Calculations on BeNbF6 in C2/m with r2SCAN+rVV10 yield a formation energy of -3.31 eV per atom.

Calculations on PdTlCsF6 in F-43m with HSE06 yield a formation energy of -1.93 eV per atom.

Calculations on MgIn2S4 in I-4 with DD-RSH-CAM with spin-orbit coupling yield a theoretical Eg of 3.69 eV.

Calculations on LiCeNi4As4 in Cmmm with r²SCAN yield a total magnetic moment per atom of 0.08 μB/atom.